Within r²SCAN, Ni substituting for Cu at the Σ5 (310)[001] symmetric tilt grain boundary in θ-CuAl2 (substituting for Cu 2.0 Å from the boundary plane, one solute atom per 0.91 nm²) (remark: not checked against measurements) is found to have a bulk-to-segregation-site energy difference for the solute, substitutional in bulk CuAl2 as reference (negative = exothermic segregation) of -0.05 eV.